{"formula": "a-SiO2 surface, OH coverage 4.1 nm⁻²", "case": "etch step (*O)3Si(OH) + HF(g) → (*O)3SiF + H2O(g) (HF replacing OH), at a site where one Si atom starts bonded to O at 1.59, O at 1.61, O at 1.64, O at 1.65 Å, 1.45 nm² cell", "xc": "r²SCAN+rVV10", "remark": "one patch of a glass that a learned potential made; one site of one small amorphous model; the surface is metastable, as it has a lower form", "net Bader charge on the reacting Si atom at the saddle point [e]": 3.35, "net Bader charge on the reacting O atom at the saddle point [e]": -1.41, "net Bader charge on the reacting F atom at the saddle point [e]": -0.80, "net Bader charge on the reacting H atom at the saddle point [e]": 0.67}
{"formula": "NH2/NH-terminated amorphous Si3N4 (4.3 NH2/nm², 4.3 NH/nm²)", "case": "reaction ZrCp(NMe2)3 → ZrC11H23N3* (in which the surface's N-Si bond parts; ZrCp(NMe2)3 = (cyclopentadienyl)tris(dimethylamido)zirconium), 1.16 nm² cell", "xc": "r²SCAN+rVV10", "remark": "one patch of a glass that a learned potential made; the slab has a lower form", "Bader partial charge on the reacting Si atom in the transition-state structure [e]": 3.06}
{"formula": "otherwise H-covered 4H-SiC(000-1) with bilayer steps", "case": "reaction PH3(g) → PH2* + H* (dissociative adsorption; PH2 goes to the Si atom and H to the C atom) at an atom of a step's edge and the lower terrace's nearest (bare Si and bare C), 2.62 nm² cell", "xc": "r²SCAN+rVV10", "q_Bader of the reacting Si atom at the TS [e]": 2.80, "q_Bader of the reacting C atom at the TS [e]": -2.76, "q_Bader of the reacting P atom at the TS [e]": 1.38, "q_Bader of the reacting H atom at the TS [e]": -0.39}
{"formula": "clean Mo(110)", "case": "reaction SiH2Cl2 → SiH2Cl* + Cl* (dissociative adsorption), 1.12 nm² cell", "xc": "r²SCAN+rVV10", "q_Bader of the reacting Si atom at the TS [e]": 1.50, "q_Bader of the reacting Cl atom at the TS [e]": -0.66}
{"formula": "amorphous HfO2 with 6.7 OH per nm²", "case": "reaction O-[C3H9Si]* + Hf(OtBu)4 → O-Hf(OtBu)3* + [C3H9Si]OtBu (Hf(OtBu)4 = tetrakis(tert-butoxo)hafnium) at a full inhibitor layer of (dimethylamino)trimethylsilane (bound by SiMe3(NMe2) + H* → SiC3H9* + C2H7N; 2.5 per nm²), less one molecule per cell,, 1.19 nm² cell", "xc": "r²SCAN+rVV10", "remark": "an unconfirmed saddle; one patch of a glass that a learned potential made", "Bader partial charge on the reacting Si atom in the transition-state structure [e]": 2.98, "Bader partial charge on the reacting Hf atom in the transition-state structure [e]": 2.67}
{"formula": "clean W(110)", "case": "reaction SiMe2(C2H4CF3)(NMe2) → SiMe2(C2H4CF3)* + NMe2* (SiMe2(C2H4CF3)(NMe2) = (dimethylamino)dimethyl(3,3,3-trifluoropropyl)silane), 1.13 nm² cell", "xc": "r²SCAN+rVV10", "remark": "crowded by its periodic images", "Bader partial charge on the reacting Si atom in the transition-state structure [e]": 2.17, "Bader partial charge on the reacting N atom in the transition-state structure [e]": -1.30}
{"formula": "bare WC(0001), ending in W", "case": "reaction SiMe3(NMe2) → SiC4H12N* + CH3* (SiMe3(NMe2) = (dimethylamino)trimethylsilane), 0.88 nm² cell", "xc": "r²SCAN+rVV10", "Bader partial charge on the reacting Si atom in the transition-state structure [e]": 2.28, "Bader partial charge on the reacting C atom in the transition-state structure [e]": -0.64, "Bader partial charge on the reacting H atom in the transition-state structure [e]": -0.08}
{"formula": "hydroxylated (0001) surface of α-Al2O3 with a bridging OH density of 15.3 nm⁻²", "case": "reaction O-H* + SiPh(OMe)3 → O-SiPh(OMe)2* + MeOH (first ligand exchange), 1.37 nm² cell", "xc": "r²SCAN+rVV10", "q_Bader of the reacting Si atom at the TS [e]": 3.23}